DFT results

When strontium- and titanium-codoped wurtzite GaN, with 25% and 25% of cation sites occupied, respectively (no applied stress, one SQS realization with cell contents Ga24Sr12Ti12N48) is calculated with LDA (remark: not checked against measurements), the longitudinal sound velocity v33^D is 6.32 km s⁻¹. When beryllium- and germanium-codoped wurtzite GaN, with 12.5% and 12.5% of cation sites occupied, respectively (no applied stress, one SQS realization with cell contents Ga36Be6Ge6N48) is calculated with HSE06 (remark: not checked against measurements), the longitudinal sound velocity v33^D is 8.21 km s⁻¹.